At the DFT (r2SCAN) level, Hf₂IrPt₅ [Pbam, #55] shows a reflectance (450 nm) of 55 %, a reflectance (550 nm) of 49 %, a reflectance (633 nm) of 54 % and a reflectance (650 nm) of 55 %.
According to r²SCAN+rVV10, BaK₂Se₄Zn₂ [C2/m, #12] has a formation energy of -1.35 eV per atom.
At the DFT (r2SCAN) level, Al₉Mg₂Pt₃ [Cmcm, #63] shows a unscreened plasma energy of free electrons of 3.29 eV, a least unscreened plasma energy over polarisations of 2.60 eV, a lowest plasmon of 16.58 eV, a sunlight absorbed by an opaque piece of 40 %, a daylight through a 10 nm film of 14 % and a width of hyperbolic range of 0.00 eV.
According to DFT (r2SCAN), Mo₆S₈Yb [R-3, #148] has an elastic constant (C11) of 97.0 GPa, an elastic constant (C12) of 53.5 GPa, an elastic constant (C13) of 52.1 GPa, an elastic constant (C33) of 212 GPa, an elastic constant (C44) of 39.2 GPa and an elastic constant (C14) of 8.0 GPa.